Simulation summary

[MS1] TaPd (P4/nmm), (1 0 0) face, 9.8 Å thick film: density of states N(E) averaged over approximately E_F ± 0.2 eV = 0.939 states/eV per atom
[BEEF-vdW] Sc3RuRh2Ga3 (P-62m), (10-10) surface, 18.9 Å film: density of states N(E) averaged over approximately E_F ± 0.2 eV = 0.661 states/eV per atom
[vdW-DF3-opt1] W6Ni7 (R-3m), (10-11) face, 8.0 Å thick film: density of states N(E) averaged over approximately E_F ± 0.2 eV = 1.111 states/eV per atom
[DFT-r2SCAN] TiMo8 (C2/m), (100) surface, 6.0 Å film: density of states N(E) averaged over approximately E_F ± 0.2 eV = 0.974 states/eV per atom
[DFT-r2SCAN] Li2OsCl6 (R-3), sheet, 1 layer (remark: doubtful: the run may have ended in a false, metastable or unconverged electronic or spin state): density of states N(E) averaged over approximately E_F ± 0.2 eV = 0.504 states/eV per atom
[r2SCAN+rVV10+SOC] Ta2WC3 (I4/mmm), (001) surface, 6.6 Å film: density of states N(E) averaged over approximately E_F ± 0.2 eV = 0.406 states/eV per atom
[DFT-HSE06] Ti4RhAg (P4/mmm), (1 1 0) face, 6.4 Å thick film: density of states N(E) averaged over approximately E_F ± 0.2 eV = 0.814 states/eV per atom
[HSE03+SOC] MgYPt2, (110) thin film, ~7 Å thick, outermost Mg replaced by Al: density of states N(E) averaged over approximately E_F ± 0.2 eV = 0.254 states/eV per atom